* BaLaCu4 (P6/mmm, No. 191): HSE06 (remark: doubtful) density of states within about 0.2 eV of the Fermi level 0.564 states/eV per atom